Formula  Space group  System  Theory  Remark  Result  expt.
Mo3Ta  Immm  -  DFT (r2SCAN)  -  atomic volume 16.1 Å³ per atom  -
Co2La3O7  Cmcm  -  PBE+U  -  atomic volume 13.1 Å³ per atom  -
Pd7Rh  Fm-3m  -  SG4  -  compression modulus 216 GPa  -
Ge3PbTe4  Pm  -  evGW0@r2SCAN  doubtful: the cells may differ in a second way, such as a distortion that only some of them made, so their differences needn't come from the stated change  calculated minimum direct band gap 0.953 eV; median optical transition energy 2.330 eV  -
AlGaIn2Zr4  Cmmm  (001) in-plane biaxial strain of -2%  DFT-PBEsol  doubtful: the average over energy may be far from the value at the Fermi level itself, and can even change the other way  DOS near EF (about ±0.4 eV) 0.664 states/eV per atom  -
LuZrN2  P4/mmm  -  DFT (r2SCAN)  -  compression modulus 227 GPa  -
lanthanum disilicate  C2/m  -  DFT-PBEsol  -  calculated minimum direct band gap 4.638 eV  -
AsNO  Cc  -  DD-r2SCANH  -  calculated minimum direct band gap 5.963 eV  -
strontium oxide  P63/mmc  (11-20) in-plane biaxial strain of -1%  hybrid DFT (HSE06)  -  calculated energy band gap 4.49 eV  unstrained SrO (Fm-3m): band gap 6.0 eV
BaO6V4  P4/mmm  -  MACE-MPA-0 (machine-learned potential)  -  single-crystal elastic constant C44 59.40 GPa; νH 0.268; longitudinal sound velocity vl (polycrystalline) 5.876 km s⁻¹; S-wave velocity of the polycrystalline material 3.306 km s⁻¹; Debye temperature (elastic) 469.0 K  -
Sc2CoIn8  P4/mmm  -  hybrid DFT (HSE06)  -  ΔEf -0.24 eV atom⁻¹  -
B4UW  Cmmm  (001) in-plane biaxial strain of +3%  DFT-PBEsol  doubtful  magnetization M 0.05 μB/atom  -
Hf5ZrAlAs2  Amm2  -  r2SCAN+SOC  -  calculated energy band gap 0.00 eV  -
CH3Cl  Cmc21  -  r2SCAN+D3(BJ)  -  atomic volume 11.4 Å³ per atom  -
silver tetrachloroaurate  C2/m  uniaxial strain ∥ [001]: +4.5%  rev-vdW-DF2  -  E_strain 3.745 meV atom⁻¹; applied uniaxial stress (σ > 0 for tension) 0.969 GPa  -
MoS2Se2Te2W2  P3m1  -  HSE06+D3(BJ)  -  calculated minimum direct band gap 0.478 eV; median optical transition energy 4.069 eV  -